Computed values

compound & symmetry & case & theory & theoretical band gap [eV] \\
\hline
CdHgS2 & Pna21 & +0.75% biaxial strain in the (001) plane & PBEsol & 0.3 \\
Ni2FeCo & I-4m2 & - & HSE06 & 0.0 \\
WNb₄Se₁₀ & R3m, rhombohedral & (0001) in-plane biaxial strain of +3% & SG4 & 0.0 \\
Ba3NiO4 & R-3c & - & HSEsol & 3.4 \\